TiZn₂Al₅ (space group C2/m)
functional: r²SCAN
stiffness coefficient c46: -37.2 GPa

Na₃MgMn₂O₆ (space group P1)
functional: r2SCAN+U
stiffness coefficient c24: 5.0 GPa
stiffness coefficient c25: 1.2 GPa
stiffness coefficient c26: 2.7 GPa
stiffness coefficient c34: 5.7 GPa
stiffness coefficient c35: -4.3 GPa
stiffness coefficient c36: 2.1 GPa

ScSbO₄ (space group Cmmm)
functional: r²SCAN
stiffness coefficient c44: 80.4 GPa
stiffness coefficient c55: 135 GPa
stiffness coefficient c66: 39.7 GPa

Sr₂RuH₆ (space group Fm3̄m)
functional: r²SCAN
stiffness coefficient c11: 109 GPa
stiffness coefficient c12: 24.2 GPa
stiffness coefficient c44: 30.3 GPa

AgBiVO₅ (space group P1̄)
functional: r²SCAN
stiffness coefficient c11: 79.9 GPa
stiffness coefficient c12: 46.2 GPa
stiffness coefficient c13: 44.9 GPa
stiffness coefficient c22: 120 GPa
stiffness coefficient c23: 32.3 GPa
stiffness coefficient c33: 94.2 GPa

YCu₂ZnGa (space group Imm2)
functional: r²SCAN
stiffness coefficient c11: 129 GPa
stiffness coefficient c12: 84.4 GPa
stiffness coefficient c13: 80.0 GPa
stiffness coefficient c22: 102 GPa
stiffness coefficient c23: 108 GPa
stiffness coefficient c33: 121 GPa

Ru₂Rh₃ (space group C2/m)
functional: r²SCAN
stiffness coefficient c46: 1.0 GPa

WIr7 (space group Fm-3m)
functional: r²SCAN
stiffness coefficient c11: 632 GPa
stiffness coefficient c12: 249 GPa
stiffness coefficient c44: 285 GPa

Ca3Ni3Si2 (space group Pnma)
functional: r²SCAN
stiffness coefficient c11: 74.1 GPa
stiffness coefficient c12: 34.5 GPa
stiffness coefficient c13: 41.2 GPa
stiffness coefficient c22: 143 GPa
stiffness coefficient c23: 26.8 GPa
stiffness coefficient c33: 83.5 GPa

Ba₁₂Pd₆Sn (space group Im3̄)
functional: r²SCAN
stiffness coefficient c11: 37.2 GPa
stiffness coefficient c12: 9.0 GPa
stiffness coefficient c44: 8.7 GPa

Sc₆Pt₅ (space group Immm)
functional: r²SCAN
stiffness coefficient c44: 47.2 GPa
stiffness coefficient c55: 33.4 GPa
stiffness coefficient c66: 51.0 GPa

NaZn₁₃ (space group Fm3̄c)
functional: r²SCAN
stiffness coefficient c11: 175 GPa
stiffness coefficient c12: 31.9 GPa
stiffness coefficient c44: 49.1 GPa